Calculated properties

compound  theory  result
Fddd TiSi2 (111) grown on Pbam Bi2Al4O9 (010)  r2SCAN+rVV10  minimum interfacial distance 1.62 Å; interfacial dipole 0.486 eV
Fm-3m Pd (100) grown on Ia-3 In2O3 (100)  r2SCAN+rVV10  minimum interfacial distance 1.99 Å
Pnnm PtGe2 (010) grown on R-3m Ge4As2Te7 (0001)  r2SCAN+rVV10  minimum interfacial distance 2.78 Å; interfacial dipole 0.290 eV
P6/mmm TaB2 (10-11) grown on P63mc CdSe (10-10), lattice match 3  r2SCAN+rVV10  minimum interfacial distance 2.10 Å; interfacial dipole -0.184 eV
Fm-3m Au (100) grown on I-42m Ag2BaGeS4 (001)  r2SCAN+rVV10  minimum interfacial distance 2.45 Å; interfacial dipole 0.802 eV
R-3c LaAlO3 (10-14) grown on P3221 SiO2 (10-10)  r2SCAN+rVV10  minimum interfacial distance 1.60 Å
Cmcm Pd3Te2 (010) grown on P-4m2 HgCdTe2 (100) [zincblende (110)]  r2SCAN+rVV10  minimum interfacial distance 2.65 Å; interfacial dipole -0.0267 eV
P4/mmm FePt(100) on C2/c SrAl4O7(001), fit 3  r2SCAN+rVV10  minimum interfacial distance 1.94 Å; interfacial dipole -0.897 eV